{"formula": "initially bare Al(111), after adsorbing 1.2 S per nm²", "case": "reaction 1/2 S2(g) → S(surface), 0.83 nm² cell", "xc": "RPBE//r2SCAN+rVV10", "remark": "r2SCAN+rVV10 missed its lab check", "mean reaction energy (from zero up to this coverage) [eV]": -2.20}
{"formula": "initially adsorbate-free monoclinic HfO2(-111) after uptake of 3.1 HF per nm²", "case": "reaction HF(g) → HF(surface, split or whole), surface unit cell of 1.31 nm²", "xc": "RPBE//r2SCAN+rVV10", "remark": "not checked against measurements; a rebuilt layer, which a real surface needn't reach", "mean reaction energy (from zero up to this coverage) [eV]": -1.40, "mean reaction energy (from 1.5 per nm² up to this coverage) [eV]": -1.36}
{"formula": "fluorinated α-Al2O3(0001), with 15.3 bridging F per nm², after replacing 2.2 O per nm² by 2 F each", "case": "reaction O(surface) + F2(g) → 2 F(surface) + 1/2 O2(g), 1.37 nm² cell", "xc": "RPBE//r2SCAN+rVV10", "remark": "not checked against measurements; a rebuilt layer, which a real surface needn't reach", "mean reaction energy (from zero up to this coverage) [eV]": -3.67}
{"formula": "OH-terminated amorphous InGaZnO4 (restructured, HF uptake of 3.4 molecules nm⁻²)", "case": "reaction HF(g) → HF(surface, split or whole), surface unit cell of 1.16 nm²", "xc": "HSE06//r2SCAN+rVV10", "remark": "not checked against measurements; a rebuilt layer, which a real surface needn't reach; one patch of a glass that a learned potential made", "mean reaction energy (from zero up to this coverage) [eV]": -1.16, "mean reaction energy (from 1.7 per nm² up to this coverage) [eV]": -0.94}
{"formula": "OH-terminated amorphous SiO2 (restructured, HCl uptake of 5.5 molecules nm⁻²)", "case": "reaction HCl(g) → HCl(surface, split or whole), surface unit cell of 1.45 nm²", "xc": "r2SCAN+rVV10", "remark": "not checked against measurements; a rebuilt layer, which a real surface needn't reach; one patch of a glass that a learned potential made", "mean reaction energy (from zero up to this coverage) [eV]": -0.46, "mean reaction energy (from 4.1 per nm² up to this coverage) [eV]": -0.30}
{"formula": "initially unpassivated RuAl(110) with sulfur adsorbed to an areal density of 12.0 atoms/nm²", "case": "reaction 1/2 S2(g) → S(surface), surface unit cell of 1.00 nm²", "xc": "RPBE//r2SCAN+rVV10", "remark": "r2SCAN+rVV10 missed its lab check; a rebuilt layer, which a real surface needn't reach; r2SCAN+rVV10's magnetism here may be an artefact", "mean reaction energy (from zero up to this coverage) [eV]": -1.68, "mean reaction energy (from 8.0 per nm² up to this coverage) [eV]": -0.68}
{"formula": "restructured clean β-Si3N4(0001) after N-to-Cl exchange of 2.0 N nm⁻² at 3 Cl per N removed", "case": "reaction N(surface) + 3 HCl(g) → 3 Cl(surface) + NH3(g), surface unit cell of 1.50 nm²", "xc": "RPBE//r2SCAN+rVV10", "remark": "not checked against measurements; a rebuilt layer, which a real surface needn't reach; its edge-sharing tetrahedra may be unusually reactive", "mean reaction energy (from zero up to this coverage) [eV]": -6.18, "mean reaction energy (from 1.3 per nm² up to this coverage) [eV]": -6.61}
{"formula": "restructured clean β-Ga2O3(010) after O-to-Br exchange of 0.7 O nm⁻² at 2 Br per O removed", "case": "reaction O(surface) + Br2(g) → 2 Br(surface) + 1/2 O2(g), surface unit cell of 1.37 nm²", "xc": "r2SCAN+rVV10", "remark": "not checked against measurements; a rebuilt layer, which a real surface needn't reach", "mean reaction energy (from zero up to this coverage) [eV]": -1.94}
{"formula": "clean Ir(111) surface after uptake of 7.9 I atoms/nm²", "case": "reaction I(g) → I(surface), surface unit cell of 0.76 nm²", "xc": "RPBE//r2SCAN+rVV10", "remark": "r2SCAN+rVV10 missed its lab check", "mean reaction energy (from zero up to this coverage) [eV]": -1.57}
{"formula": "originally adsorbate-free (111) facet of bixbyite In2O3 after an uptake of 5.1 HF per nm²", "case": "reaction HF(g) → HF(surface, split or whole), surface unit cell of 1.78 nm²", "xc": "HSE06//r2SCAN+rVV10", "remark": "not checked against measurements; a rebuilt layer, which a real surface needn't reach", "mean reaction energy (from zero up to this coverage) [eV]": -1.30, "mean reaction energy (from 3.4 per nm² up to this coverage) [eV]": -1.02}
{"formula": "Si(110), with one H on each top Si atom, after replacing 2.4 H per nm² by Br", "case": "reaction H(surface) + HBr(g) → Br(surface) + H2(g), 1.25 nm² cell", "xc": "RPBE//r2SCAN+rVV10", "remark": "r2SCAN+rVV10 missed its lab check on metals", "mean reaction energy (from zero up to this coverage) [eV]": -0.56, "mean reaction energy (from 0.8 per nm² up to this coverage) [eV]": -0.55}
{"formula": "initially bare Si0.5Ge0.5(100), with buckled dimers (p(2×2)), after adsorbing 16.3 F per nm²", "case": "reaction 1/2 F2(g) → F(surface), 1.23 nm² cell", "xc": "rev-vdW-DF2//r2SCAN+rVV10", "remark": "r2SCAN+rVV10 missed its lab check on metals; a rebuilt layer, which a real surface needn't reach; one random arrangement of the alloy", "mean reaction energy (from zero up to this coverage) [eV]": -4.10, "mean reaction energy (from 13.1 per nm² up to this coverage) [eV]": -3.93}
{"formula": "initially bare rutile TiO2(110) surface at HF coverage of 2.6 nm⁻²", "case": "reaction HF(g) → HF(surface, split or whole), surface unit cell of 1.15 nm²", "xc": "HSE06//r2SCAN+rVV10", "remark": "not checked against measurements; a rebuilt layer, which a real surface needn't reach; sensitive to the slab's thickness", "mean reaction energy (from zero up to this coverage) [eV]": -1.36, "mean reaction energy (from 1.7 per nm² up to this coverage) [eV]": -1.30}
{"formula": "hydroxylated wurtzite ZnO(0001) with 5.6 bridging OH per nm², after replacing 3.7 OH per nm² by F", "case": "reaction OH(surface) + 1/2 F2(g) → F(surface) + 1/2 O2(g) + 1/2 H2(g), surface unit cell of 1.08 nm²", "xc": "rev-vdW-DF2//r2SCAN+rVV10", "remark": "not checked against measurements; the polar slab has an unscreened field", "mean reaction energy (from zero up to this coverage) [eV]": -0.66}
{"formula": "clean Cu(111) surface after uptake of 6.1 H atoms/nm²", "case": "reaction 1/2 H2(g) → H(surface), surface unit cell of 0.66 nm²", "xc": "r2SCAN+rVV10", "remark": "this method missed its lab check", "mean reaction energy (from zero up to this coverage) [eV]": -0.37, "mean reaction energy (from 4.6 per nm² up to this coverage) [eV]": -0.38}
{"formula": "clean Ru(0001) surface after uptake of 7.9 N atoms/nm²", "case": "reaction 1/2 N2(g) → N(surface), surface unit cell of 0.76 nm²", "xc": "RPBE//r2SCAN+rVV10", "remark": "r2SCAN+rVV10 missed its lab check", "mean reaction energy (from zero up to this coverage) [eV]": -0.21, "mean reaction energy (from 5.3 per nm² up to this coverage) [eV]": 0.28}